r²SCAN gives triclinic Ni2PdSn4 (P1) an energy of formation of -0.25 eV/atom.